DFT results

LAK predicts that chalcopyrite MgSiN₂ (-1.2% isotropic strain within the (001) plane) has a directionally averaged hole effective mass (harmonic mean) of 1.628 mₑ, an elastic strain energy of 2.050 meV atom⁻¹ and a mean in-plane normal stress in the tension-positive convention of -2.595 GPa.

EAM (force field) predicts that PtCoAl (P6̄2m) has a Θ_D (elastic) of 160.1 K.

WC predicts that NbFeGa5 (P4/mmm) has a computed electronic band gap of 0.0 eV.

PBEsol+DMFT predicts that Hf₂Mn₂Zn (Immm) has a highest long-lived on-site d-electron moment in the paramagnetic (PM) phase of 0.547 μB, a maximum instantaneous local moment of a d shell of 2.024 μB and an effective mass enhancement of 1.409.